Task: estimate the rev-vdW-DF2 result for the reaction HfH(cyclo[CCHCHCHCH])CpCl* → Hf(cyclo[CCHCHCHCH])CpCl* + H* on Hf/N-terminated HfN(100).
Answer: Hf-H bond length in the transition state (breaking bond) 3.14 Å, ν_imag of the transition state (magnitude, slab frozen) 274 cm^-1, total net Bader charge of the adsorbed species in the TS geometry -1.32 e and zero-point energy contribution to the forward activation barrier -0.07 eV

Q: What does r²SCAN on r²SCAN+rVV10 geometries give for the adsorbed product of the step O-SnMe3* + H2O → O-SnMe2(OH)* + CH4 (earlier: SnMe4 binds at O-H and loses Me as CH4) on hydroxyl-terminated wurtzite ZnO(0001) with bridging OH at a surface density of 5.6 nm⁻² (coverage 0.92 per nm²) (remark: the slab has an unscreened polarization field; the product may have lower forms)?
A: The change in vacuum level on adsorption (after minus before) is 0.46 eV.

Q: What does DD-PBE0 on HSE06 geometries give for C on Al's site next to Zr on Al's site in alpha-Al2O3 (R-3c) (charge -1, spin 1/2, about C1 symmetry, nucleus: O with 3 Al at 1.78 to 1.92 Å and 1 Zr at 2.82 Å, 2.7 Å from the atom with the most spin) (remark: this charge is never the stable one)?
A: The isotropic ¹⁷O hyperfine constant A_iso is -3.68 MHz, the uniaxial hyperfine constant b of the oxygen-17 nucleus (A∥ = a + 2b) is -1.50 MHz, the quadrupolar coupling constant χ of oxygen-17 is 2.56 MHz and the integrated spin magnetization in the atom's Voronoi volume is 0.007 electrons.

Task: estimate the PBEsol ΔSCF on HSE06 geometries result for an O atom (bonded to 2 Si at 1.65 Å with an angle of 125°; 2.5 Å from the defect's centre; 1.4 Å into the Si0.75Ge0.25 from the interface) at interstitial H (charge 0; spin moment 1 μB; 0.6 Å into the amorphous SiO2 from the interface) in a stack of film of SiO2 on (001) Si0.75Ge0.25 fully strained to Si (remark: atoms' shifts narrowly missed their lab check; one small model of the interface; the alloy is an ordered stand-in; the mean of any spin-split line; includes a wider rearrangement of the stack; includes this model's interface dipole).
Answer: ΔBE(O 1s) vs. the interior mean of defect-free amorphous SiO2 -1.29 eV

Q: What does DD-r²SCAN give for Cd_Ti in tetragonal TiSrO3 (I4/mcm) (net spin 0 μB at charge 0 and 1 μB at charge -1) (remark: one charge is never the lowest (negative U); depends on the cell's size; may include a distortion of the host itself)?
A: The ε(−/0) − Ev is 1.28 eV and the Ec − ε(−/0) is 2.48 eV.

Task: estimate the transition-state theory on r²SCAN+rVV10 result for the reaction Al-N + NH3 → Al-NH2 + H-N of one molecule with one Al-N bond in amorphous Al3O3N (at one 1.88 Å bond picked for a low transition state and for a low product, with the attacked Al bonded to 4 O and 1 N, and the leaving N to 4 Al at angles of 89°, 109° and 110° to the bond) (remark: not checked against measurements; a learned potential made the glass; other bonds change too; may be several orders of magnitude too high; the search is unsure in glasses with a metal; the attacked bond doesn't fully break; no tunnelling or back reaction).
Answer: lg r at 25 °C (reaction frequency r per bond in s⁻¹, gas uptake equilibrated at 1 bar) -16.8

Q: What does harmonic transition-state theory on RPBE//rev-vdW-DF2 give for splitting of RuCl(CO)* into RuCl* + CO* on the mixed aluminum/ruthenium-terminated RuAl(110) surface (remark: the barrier may be too low, as DFT didn't follow the whole path; an earlier saddle may be higher)?
A: The 200 °C forward rate constant, log10(k/s⁻¹) is 11.1, the 300 °C forward rate constant, log10(k/s⁻¹) is 11.5, the 400 °C forward rate constant, log10(k/s⁻¹) is 11.8 and the log10 of the reverse rate coefficient in s⁻¹ per surface site at 300 °C, for unit coverages of the reacting species is 5.0.

Task: estimate the r²SCAN+rVV10 result for the etch step CF3I(g) → CF3 (on 1 Si) + I (on 1 Si) (CF3I breaking its C-I bond) on clean 2×2 adatom–rest-atom reconstructed Si(111) (1.54 nm² cell).
Answer: r(I-C) at the TS, bond broken 2.68 Å and lower bound on the imaginary-mode wavenumber of the transition state 162 cm^-1

Q: What does DD-PBE0 on HSE06 geometries give for the Sc_Hf–H_i complex in monoclinic HfO2 (charge -1, spin 1/2, about C1 symmetry, nucleus: Sc with 7 O at 2.10 to 2.23 Å and 1 H at 2.38 Å, part of the defect, 4.14 Å from the atom with the most spin) (remark: this charge is never the stable one)?
A: The integrated spin magnetization in the atom's Voronoi volume is 0.011 electrons.

Q: What does HSE06 on r²SCAN geometries give for an Ti atom inserted into amorphous LaAlO3 (charge +2, Fermi level at mid-gap, mean over cells' lowest sites) (remark: not checked against measurements; a learned potential made the glass)?
A: The insertion energy relative to an isolated Ti atom is -6.33 eV.

Q: What does optB88-vdW//rev-vdW-DF2 give for an adsorbed hydrogen atom on a molybdenum (321) surface already bearing 1.8 acetylacetonate groups per square nanometer (1.67 nm² cell, acac: acetylacetonate) (remark: the same calculation in rev-vdW-DF2 missed its lab check on clean surfaces; the layer has a lower arrangement that the search missed)?
A: The E_form (ref. H2(g)) is -0.74 eV.

Q: What does transition-state theory on r²SCAN+rVV10 with PBEsol's prefactor give for a Bi adatom on Pd(111) (remark: this method missed its lab check on barriers; the slab's magnetism may be an artefact)?
A: The jump rate per path along the easiest diffusion direction at 25 °C is 1.5e+10 s⁻¹ and the jump rate per path along the easiest diffusion direction at 100 °C is 3.7e+10 s⁻¹.

Q: What does scalar-relativistic ωB97M-V give for an isolated neutral Hf–Tl atom pair (lowest electronic state found, relative to the separate atoms) (remark: not checked against measurements)?
A: The interatomic potential at 1 Å is 326.7 eV and the interatomic potential at 1.1 Å is 208.3 eV.

Task: estimate the r²SCAN on r²SCAN+rVV10 geometries result for a Si atom (in a molecule with no bond to the surface; bonded to N and 3 C; one of 2 alike) of intact adsorbed SiMe3(NHSiMe3) on a-Si3N4 with 4.3 NH2/nm² and 4.3 NH/nm² (coverage 0.86 per nm²) (remark: one small patch, and a learned potential made the glass; the surface is metastable, as it has a lower form).
Answer: Bader atomic charge q(Si) in the electronic ground state 2.87 e, final-state Bader charge of Si, including the core-hole charge 2.14 e and gain in QTAIM electron population of the adsorbate due to the core hole (exaggerates the charge transfer) 0.07

Q: What does LAK on r²SCAN geometries give for a Ga atom (bonded to 5 O; 3.87 Å from the defect) at an O vacancy with one H 3.5 Å away (charge -1; as H on metal; the missing O was bonded to 2 Ga and 1 Zn; the metals nearest to the vacant site are Ga at 1.3 Å, Ga at 1.8 Å, Zn at 2.1 Å, Ga at 3.2 Å and Ga at 3.5 Å) in amorphous ternary oxide containing gallium and zinc in a mole ratio of 2 to 1 (remark: such values missed their lab check; a learned potential made the glass; metals trap two of the electrons)?
A: The nuclear quadrupole coupling constant C_Q of ⁷¹Ga is 20.7 MHz.

Task: estimate the RPBE//rev-vdW-DF2 result for SiH3CH3/CoSi2(111) (Si termination, CO precoverage 3.6 nm⁻²) (1.12 nm² cell) (remark: the same calculation in rev-vdW-DF2 missed its lab check on clean surfaces).
Answer: adsorbate binding energy (negative = attractive) 0.17 eV and change in adsorbate binding energy from the clean surface (positive = weakened, negative = strengthened) 0.04 eV

Task: estimate the ωB97M-V/C-PCM//B3LYP-D4 result for H3O⁺-mediated Si–N hydrolysis in the SiN_x cluster model Si(NH2)3-NH2 in aqueous acid (4 further explicit waters, etchant at 1 mol/L, associative path) (remark: this method missed its lab check).
Answer: Gibbs free energy of the reactant complex relative to the separated reactants at 25 °C -34.1 kJ mol⁻¹, G(TS1) − G(separated reactants) for Si–O formation at 25 °C -10.0 kJ mol⁻¹, second-intermediate free energy referenced to the free reactants (adduct, 25 °C) -14.6 kJ mol⁻¹, G_rel of the 3rd intermediate (adduct, T = 25 °C, zero at isolated reactants) -96.1 kJ mol⁻¹, free energy of the adduct INT4 relative to the isolated reactants at 25 °C -95.4 kJ mol⁻¹ and G_rel of the 4th TS (Si–N bond-breaking step, 25 °C, separated reactants as reference) -59.7 kJ mol⁻¹

Task: estimate the transition-state theory with Eckart tunneling on PW6B95-D3(BJ)//ωB97X-D3(BJ) result for the reaction of WOCl2I2 with HI to form WOClI3 and HCl in the gas phase (remark: the same calculation in ωB97M-V missed its lab check on rates).
Answer: log10 of the high-pressure-limit rate constant (cm³ molecule⁻¹ s⁻¹) at 100 °C -19.4, log10 of the high-pressure-limit rate constant (cm³ molecule⁻¹ s⁻¹) at 200 °C -18.2, log10 of the high-pressure-limit rate constant (cm³ molecule⁻¹ s⁻¹) at 300 °C -17.3 and log10 of the high-pressure-limit rate constant (cm³ molecule⁻¹ s⁻¹) at 400 °C -16.7

Task: estimate the rev-vdW-DF2 result for Nb substituting for one Rh atom at a depth of 2.2 Å in Rh(111).
Answer: vertical offset of Nb above the highest atoms of the clean substrate -2.07 Å, shift of Nb from its lattice site 0.09 Å, closest niobium–rhodium contact distance 2.63 Å, QTAIM charge of Nb 1.44 e and maximum host-atom displacement Δr_max 0.05 Å

Task: estimate the r²SCAN molecular dynamics result for the recoil ejection of O from the surface of clean Cu(111) surface after addition of 4.6 O/nm² (kick along the outward normal to the O atom, which has 3 O-Cu bonds to the surface and is outermost, 0.66 nm² cell at 0 K) (remark: this method missed its lab check on differences between elements' cohesive energies; from the kinematics of one elastic head-on hit from behind, so not a sputtering threshold).
Answer: He ion energy at which the maximum energy transfer equals the threshold recoil energy 7.80 eV, Ne ion energy at which the maximum energy transfer equals the threshold recoil energy 5.06 eV, Ar ion energy at which the maximum energy transfer equals the threshold recoil energy 6.12 eV, Kr ion energy at which the maximum energy transfer equals the threshold recoil energy 9.28 eV, Xe ion energy at which the maximum energy transfer equals the threshold recoil energy 12.9 eV and lowest primary electron energy able to impart the threshold recoil 35.2 keV

Q: What does ωB97M-V/SMD//B3LYP-D4 give for the 2nd intermediate of H3O⁺-mediated acid hydrolysis of the Ge–O bond of Ge(OGeH3)(OH)2–OGeH3 (cluster model, GeO2) in aqueous solution (3 further explicit waters, etchant at 1 mol/L, associative path; at this point: adduct)?
A: The Wiberg bond index (WBI) for the Ge-O bond to the departing group is 0.32, the IAO atomic charge at the Ge centre is 1.73 e and the IAO-derived partial atomic charge on the O being displaced is -0.78 e.

Q: What does HISS give for P on Si's site near the interface of HfO2/SiO2 on Si0.75Ge0.25(001) strained to Si (7.3 Å into the Si0.75Ge0.25 from interface 1, the upper (001) face of Si0.75Ge0.25 against SiO2) (remark: one site in one model; shallow levels aren't counted)?
A: The charge state stable throughout the band gap of Si0.75Ge0.25 is 1 e.

Task: estimate the TASK result for a Si vacancy near the interface of Si3N4 on Si(001) (3.8 Å into the Si from interface 1, at a site bonded to 4 Si) (remark: one site in one model; shallow levels aren't counted; the defect moves or rebonds away from this site; includes a wider rearrangement of the stack; the carrier is trapped on other atoms nearby; its rebonding leaves an atom further out short of a bond).
Answer: stable charge state at the Si VBM 1 e and charge state of lowest formation energy at the Si conduction band minimum -2 e

Task: estimate the DD-r²SCAN result for V_Se in sphalerite ZnSe (net spin 1 μB at charge +1 and 0 μB at charge 0) (remark: one charge is never the lowest (negative U); such values missed their lab check).
Answer: vertical emission energy for radiative electron capture at charge state +1 0.31 eV and vertical absorption energy for exciting a valence band electron to the defect at charge +1 2.50 eV

Task: estimate the r²SCAN+rVV10 result for an isolated slab with 8 metal-atom layers built from bulk P42/nmc Hf0.5Zr0.5O2 in the (100) orientation (indexed on a 3.6 × 3.6 × 5.2 Å cell, Hf and Zr in alternate planes, with 5 H2O taken up on each face per 37 Å² cell) (remark: the same calculation in HSE06 missed its lab check; it may have no barrier to the lower form; some molecules are loosely bound and turn easily; sensitive to the arrangement of H; only metastable; the k-mesh can miss a band edge).
Answer: bulk-referenced ionization potential (average of the two surfaces) 6.01 eV

Task: estimate the r²SCAN+rVV10 result for the band of the antisymmetric Cu-O stretch of O bonded to three Cu and Hf (one mode per cell) at the reacting site after the step HfCl4 → HfCl3* + Cl* on bare Cu2O(111) (1.2 nm² cell) (remark: another termination may be more stable; the product may have lower forms).
Answer: average length of the stretching bonds 1.858 Å and Cartesian force constant of the bonded pair projected onto the bond axis 10.2 eV/Å²

Q: What does binary-encounter-Bethe (BEB) theory on G0W0 levels//ωB97X-D3(BJ) give for gaseous RuH2(CO)3 (name: tricarbonyldihydridoruthenium) (remark: not checked against measurements)?
A: The total EI cross section (10 eV) is 0.114 Å², the total EI cross section (12 eV) is 0.863 Å², the total EI cross section (15 eV) is 2.26 Å², the total EI cross section (20 eV) is 5.22 Å², the total EI cross section (30 eV) is 10.1 Å² and the total EI cross section (50 eV) is 14.3 Å².

Q: What does r²SCAN with HSE06 band edges + a polaron self-interaction correction give for Sr_Al in YAG (Al5Y3O12) (on the 16a site with 6 O neighbours at a mean 1.92 Å, in the growth that favours it most, with chemical potentials relative to the elements of -5.14 eV for Sr and -6.85 eV for Al) (remark: not converged with the cell's size; not checked against measurements)?
A: The formation energy in the 0 charge state with the Fermi level at the valence band maximum is 4.03 eV.

Q: What does HSE06//r²SCAN+rVV10 give for the removal of one surface atom as GaCl(g) on initially bare GaAs(110), after adsorbing 6.7 HCl per nm² (1.35 nm² cell) (remark: not checked against measurements; a rebuilt layer, which a real surface needn't reach; an upper bound)?
A: The minimum removal energy over the sites sampled, any ligands coming from the surface is 1.91 eV.

Task: estimate the r²SCAN with half a core hole result for an O atom (neighbours In at 2.07 Å (which has 5 O), In at 2.10 Å (6 O), In at 2.17 Å (6 O)) in amorphous InGaZnO_x (In/Ga/Zn molar ratio 4/2/3) (defect-free, quenched sample 5, 1 eV broadening, energy scale calibrated to ZnO's measured peak) (remark: not checked against measurements; a learned potential made the glass).
Answer: maximum cross-section σ_max of the 1st of 2 O K-edge absorption peaks 1.00 Mb and σ_peak (O K-edge, 2nd of 2 peaks) 1.02 Mb

Task: estimate the PBEsol result for the band of the O-H stretch of OH bonded to Si (one mode per cell) at the reacting site before the step O-SiMe3* + MgCp2 → O-Mg(C5H5)* + Si(C5H5)Me3 (earlier: SiMe3(NMe2) binds at O-H and loses NMe2 as HNMe2) on α-cristobalite SiO2(101) with 4.9 single silanols per nm² (1.6 nm² cell).
Answer: average length of the stretching bonds 0.975 Å

Q: What does LAK on r²SCAN geometries give for an O atom (bonded to 2 In and 2 Ga; to 2 In and 1 Ga without the defect; 3.20 Å from the defect) at interstitial H (charge -1; as H on metal; nearest metals Ga at 1.8 Å, In at 1.9 Å, Ga at 2.2 Å, Ga at 3.2 Å and Ga at 3.3 Å) in amorphous In-Ga-Zn oxide (In:Ga:Zn = 1:4:1) (remark: such values missed their lab check; a learned potential made the glass; usually not the lowest form at this charge; includes a lasting rearrangement of the glass)?
A: The C_Q(¹⁷O) is 2.47 MHz.